First-principles data

Calculations on NiCu3Ga (space group Cmcm) with r2SCAN yield a R at λ = 450 nm of 58 %, a R at λ = 550 nm of 61 %, a R at λ = 633 nm of 63 % and a R at λ = 650 nm of 64 %.

Calculations on Hf<sub>4</sub>N<sub>8</sub>Sc<sub>3</sub> (space group C2/m, No. 12) with r2SCAN yield a R at λ = 450 nm of 28 %, a R at λ = 550 nm of 23 %, a R at λ = 633 nm of 18 % and a R at λ = 650 nm of 16 %.

Calculations on Ir<sub>5</sub>Ni<sub>2</sub>Y<sub>2</sub> (space group R-3m, No. 166) with r2SCAN yield a R at λ = 450 nm of 62 %, a R at λ = 550 nm of 63 %, a R at λ = 633 nm of 66 % and a R at λ = 650 nm of 66 %.

Calculations on Al<sub>3</sub>Ni<sub>2</sub>Th (space group P6/mmm, No. 191) with r2SCAN yield a R at λ = 450 nm of 44 %, a R at λ = 550 nm of 53 %, a R at λ = 633 nm of 57 % and a R at λ = 650 nm of 56 %.

Calculations on Al<sub>18</sub>Mg<sub>3</sub>Mo<sub>2</sub> (space group Fd-3m, No. 227) with r2SCAN yield a R at λ = 450 nm of 67 %, a R at λ = 550 nm of 66 %, a R at λ = 633 nm of 66 % and a R at λ = 650 nm of 66 %.

With r2SCAN, we obtain for IrSc<sub>4</sub>Zn (space group F-43m, No. 216) a R at λ = 450 nm of 54 %, a R at λ = 550 nm of 61 %, a R at λ = 633 nm of 55 % and a R at λ = 650 nm of 54 %.

Calculations on La<sub>5</sub>Mg<sub>3</sub> (space group P4/mmm, No. 123) with r2SCAN yield a R at λ = 450 nm of 59 %, a R at λ = 550 nm of 64 %, a R at λ = 633 nm of 64 % and a R at λ = 650 nm of 64 %.

Calculations on Ge<sub>3</sub>PdTe<sub>4</sub> (space group Imm2, No. 44) with r²SCAN+rVV10 yield a R at λ = 450 nm of 72 %, a R at λ = 550 nm of 72 %, a R at λ = 633 nm of 73 % and a R at λ = 650 nm of 74 %.